We ran DFT-PBE on Ba₂SrZr₃O₉ (space group P4/mmm) and found that its electron effective mass is 0.51 electron masses. When WMoO₆ (space group P4cc) (under biaxial strain of -2% in the (110) plane) is calculated with DFT-PBEsol (remark: doubtful), the electron effective mass is 0.26 electron masses. When scandium tantalate (space group I4̄m2) is calculated with DFT-r2SCAN, the electron effective mass is 0.51 electron masses. When Ge₄SSe₃ (space group Pm) is calculated with rev-vdW-DF2, the electron effective mass is 0.25 electron masses.